{"formula": "KMg2Cd2As3", "sg": "R-3m", "case": "neutral Ar interstitial, 32-atom cell, from the pure elements", "xc": "r2SCAN", "formation energy E_f [eV]": 2.21}
{"formula": "Co2N", "sg": "Pbcn", "case": "neutral Co-on-N antisite (Co_N), 24-atom supercell, N-rich conditions", "xc": "r2SCAN", "remark": "doubtful: it includes the strain energy of another functional's geometry", "formation energy E_f [eV]": 2.85}
{"formula": "La7In", "sg": "Fm-3m", "case": "neutral In-on-La antisite (next to 2 In and 10 La), 32-atom cell, La-rich", "xc": "HSE06", "remark": "doubtful: it includes the strain energy of another functional's geometry", "formation energy E_f [eV]": 0.23}
{"formula": "MgRuSi4", "sg": "Fmmm", "case": "neutral interstitial Si (Si_i), 24-atom cell, chemical potentials of the pure elements", "xc": "PET-OMat-S (machine-learned potential)", "remark": "doubtful: the cell, or its vacuum, may be too small for this result", "formation energy E_f [eV]": 1.02}
{"formula": "Pt5Al", "sg": "P4/mmm", "case": "neutral vacant Pt site (Va_Pt) (site 2 of 3), 54-atom supercell, Al-rich conditions", "xc": "r2SCAN+SOC", "remark": "doubtful: it includes the strain energy of another functional's geometry", "formation energy E_f [eV]": 0.82}
{"formula": "Ta4NbMo2C7", "sg": "Cm", "case": "neutral vacant C site (Va_C) (next to 1 Mo, 2 Nb and 3 Ta), 42-atom cell, chemical potentials of the pure elements", "xc": "rev-vdW-DF2", "remark": "doubtful: it includes the strain energy of another functional's geometry", "formation energy E_f [eV]": 0.45}
{"formula": "Ti2NbCN2", "sg": "I4/mmm", "case": "neutral Ti vacancy, 30-atom cell, from the pure elements", "xc": "OFR2", "remark": "doubtful: it includes the strain energy of another functional's geometry", "formation energy E_f [eV]": 3.30}
{"formula": "Mg3Zn4S2Se5", "sg": "R3m", "case": "neutral vacant Mg site (Va_Mg) (next to 3 S and 1 Se), 42-atom cell, chemical potentials of the pure elements", "xc": "LDA", "remark": "doubtful: it includes the strain energy of another functional's geometry", "formation energy E_f [eV]": 6.10}